DFT results

Within RPBE+D3, an ultrathin sheet of ordered BiSbS₁.₅Te₁.₅ is found to have an ionization energy of 5.32 eV.

Within HSE06@PBE, a neutral Te vacancy in Cd3ZnTe4 in P-43m (32-atom cell) is found to have a calculated largest E_g near the Fermi energy of 1.896 eV and a calculated energy gap between occupied and unoccupied states of 1.896 eV.

Within DFT (PBEsol), a (001)-oriented orthorhombic ordered W₀.₅Mo₀.₅ surface in Pmmm, No. 47 (film thickness 4.4 Å) is found to have a density of states N(E) averaged over approximately E_F ± 0.2 eV of 1.006 states/eV per atom.

Within DFT (PBE), PdNiAg2 in Pmmm (remark: doubtful) is found to have a density of states N(E) averaged over approximately E_F ± 0.2 eV of 0.953 states/eV per atom and a spin polarization near the Fermi level of -54.97 %.

Sr2PdO3 in Immm was studied in DFT (PBE), where its calculated bandgap energy equals 0.19 eV.

Within DFT (PBEsol), a vanadium atom occupying a tungsten lattice site (site 2 of 3) in monoclinic ordered W₀.₅Mo₀.₅Si₂ in P2, No. 3 (substituted fraction x = 1/6) is found to have a substitution energy E_sub of -0.81 eV.

Within DFT (PBE), a (100)-oriented monoclinic C6 Ta5 V1 surface in C2/m, No. 12 (film thickness 19.8 Å) is found to have a density of states N(E) averaged over approximately E_F ± 0.2 eV of 0.308 states/eV per atom.

Within DFT (PBEsol), alpha-cristobalite GeO2 in P41212 is found to have a cell parameter a of 4.954 angstrom, a cell parameter along the c axis of 7.210 angstrom, a D_calc of 3.928 g/cm³, an average nearest-neighbor distance of 1.770 angstrom and a min. internuclear distance of 1.770 angstrom. In experiments on it, a = 4.99, c = 7.06 Å (α-cristobalite type). In experiments on GeO2 (rutile structure, P42/mnm), the density is 6.279 g/cm³ (298 K).

A sheet of Hf4S3Se5 in Cm (2 layers) was studied in optB88-vdW (remark: doubtful), where its CBM depth below vacuum equals 5.19 eV.

a (001)-oriented diamond cubic Si surface (21.7-Å-thick slab passivated with hydrogen) was studied in DFT (PBEsol), where its ionization energy equals 4.76 eV.

Neutral antisite silicon on the platinum sublattice in tetragonal Pt1 Si4 in P4/nbm, No. 125 (Si-rich environment, 40 atoms per supercell) was studied in DFT (r2SCAN) (remark: doubtful: it includes the strain energy of another functional's geometry), where its E_form equals 3.42 eV.

Ge substituting for Ga (site 2 of 2) in Ga3AlAs4 in P-42m (under -1.2% of biaxial strain in the (001) plane, 1 in 12) was studied in MACE-MPA-0 (machine-learned potential), where its substitution energy E_sub equals 0.91 eV.

Within HSE06@PBE, a (100)-oriented orthorhombic Hg1 Mg2 Se1 Te2 surface in Imm2, No. 44 (film thickness 6.7 Å) is found to have an ionization energy of 5.84 eV.

A tin atom occupying an aluminum lattice site (4-fold site) in trigonal Al2 C1 S1 in P3m1, No. 156 (substituted fraction x = 1/18) was studied in DFT (LDA) (remark: doubtful: the moment doesn't fit the electron count, so bands are partly filled on this k-mesh), where its total spin magnetic moment of the cell equals 0.556 μB and its largest local magnetic moment (spin contribution) equals 0.155 μB.

Within PET-OMAD-S (machine-learned potential), trigonal C6 Si3 Ta1 Ti2 in P3m1, No. 156 is found to have a G_VRH of 83.77 GPa, a VRH Young's modulus of 219.0 GPa, a C11 of 341.2 GPa, a C12 of 108.1 GPa, a C13 of 106.4 GPa and a C33 of 380.9 GPa.

Within WC, a (112̄0)-oriented w-BN surface in P6₃mc, No. 186 (film thickness 6.4 Å) is found to have a CBM depth below vacuum of 2.96 eV. When BN (cubic, F-43m) is measured, the electron affinity is -0.3 eV.

A neutral selenium self-interstitial in orthorhombic Ru1 Se1 Te1 in Pmn2₁, No. 31 (24-atom supercell) was studied in HSE06@PBE, where its calculated largest E_g near the Fermi energy equals 0.819 eV and its calculated energy gap between occupied and unoccupied states equals 0.819 eV.

Within DFT (PBE), a nitrogen atom occupying a carbon lattice site (next to 3 Si and 1 Ta) in trigonal C2 Si1 Ta1 in P3m1, No. 156 (ε_biaxial = +4.5%, strain plane (0001) in the ordered-cell basis, N doping level 12.5%) is found to have a cell parameter a of 3.365 angstrom, a cell parameter along the c axis of 5.320 angstrom, a mean distance between the dopant and its 4 nearest neighbours of 2.045 angstrom and a relative change in volume per atom of -1.509 %.

a (010)-oriented monoclinic Ag3 Cl5 Na2 surface in C2/m, No. 12 (film thickness 3.9 Å) was studied in PBE+D3 (remark: doubtful: it includes the strain energy of another functional's geometry), where its specific surface energy equals 0.48 J m⁻².

Within DFT (PBE), a neutral arsenic monovacancy (site 1 of 7) in monoclinic Al4 As7 Ga3 in Cm, No. 8 (42-atom supercell) (remark: doubtful: the moment doesn't fit the electron count, so bands are partly filled on this k-mesh) is found to have a calculated largest E_g near the Fermi energy of 0.425 eV and a calculated energy gap between occupied and unoccupied states of 0.000 eV.

Within DFT (r2SCAN), a (001)-oriented ullmannite NiSbS surface (film thickness 8.8 Å) (remark: doubtful: it includes the strain energy of another functional's geometry) is found to have a specific surface energy of 0.47 J m⁻².

TlF-I in P4/nmm was studied in HSE06@PBE, where its calculated min. direct gap equals 3.854 eV.

Within PET-OMat-S+D3(BJ) (machine-learned potential), a neutral Cl vacancy (site 6 of 7) in Ba4ICl7 in Pm (24-atom cell, from the pure elements) is found to have an E_form of 4.52 eV.

Within DFT (PBE), trigonal Hf1 Mo1 N4 Ti2 in P3m1, No. 156 is found to have a density of states N(E) averaged over approximately E_F ± 0.4 eV of 0.529 states/eV per atom.